Computed values

With RPBE, we obtain for O at the Σ5 CSL twist boundary on the (001) plane of fcc Rh (1.38 solute atoms per nm²) (remark: the same calculation in r2SCAN missed its lab check) an E_seg at the most stable site (reference: most stable site in bulk Rh, negative = bound) of -1.03 eV.